crystal  case  method  remark  harmonic frequency ω [cm-1]
SiO2(101) (α-cristobalite, 4.9 single silanols/nm²)  band of the Si-O stretch of O bonded to Si and Y (the lower in wavenumber of 2 such; one mode per cell) at the reacting site after the step Y-O-H* + HfCl4 → Y-O-HfCl3* + HCl (earlier: YCp3 binds at O-H and loses Cp as CpH, then H2O replaces the grafted group's Cp with OH, releasing CpH (twice)), 1.6 nm² supercell  rev-vdW-DF2  such values missed their lab check in r2SCAN+rVV10; one OH had gained or lost an atom beforehand, which the equation doesn't show; the product may have lower forms  998